When a single Ge atom adsorbed on Ag(111) is calculated with transition-state theory on PBEsol with r2SCAN+rVV10's prefactor (remark: the same calculation in r2SCAN+rVV10 missed its lab check on barriers), the rate constant k_hop(25 °C) per path, easiest direction is 5.7e+10 s⁻¹.
We ran r2SCAN on an In atom (bonded to 5 O at 2.08 to 2.32 Å) (the higher in coupling of 2 such) in amorphous indium gallium zinc oxide with an atomic ratio of In:Ga:Zn = 5:1:3 (quenched structure 6, no defects) (remark: such values missed their lab check, which had only other elements; a learned potential made the glass) and found that its ¹¹⁵In quadrupolar coupling constant C_Q is 291 MHz and its ηQ is 0.33.